First-principles data

Formula, Symmetry, Case, Method, Remark, Result
YGa₂AlN₄, "I4̄m2, tetragonal", on the lattice of YSc2AlN4, GGA-PBEsol, doubtful, DOS within ~0.2 eV of E_F 0.046 states/eV per atom
KLaO₂, "R3̄m, rhombohedral", +1.2% biaxial strain in the (10-10) plane, GGA-PBE, -, E(ε) − E(0) 2.204 meV atom⁻¹; mean in-plane stress σ_∥ (positive = tensile) 1.516 GPa
LaAuGe, "P6₃mc, hexagonal", -, r²SCAN, doubtful, DOS within ~0.2 eV of E_F 0.197 states/eV per atom
TaNbP₂, "Cm, monoclinic", -, GGA-PBE, -, volume 16.0 Å³ per atom